When tetragonal SrYFe2O5 (P4/mmm) is calculated with LAK, the mean density of states in a window of roughly ±0.2 eV centred on EF is 0.147 states/eV per atom, the spin polarisation near the Fermi level is -58.31 % and the maximum local spin moment is 3.959 μ_B.
We ran PBEsol on tetragonal VMn2Ge (P4/mmm) and found that its mean density of states in a window of roughly ±0.2 eV centred on EF is 0.724 states/eV per atom, its average Fermi velocity is 2.309 10⁵ m/s, its spin polarisation near the Fermi level is -75.05 % and its maximum local spin moment is 0.670 μ_B.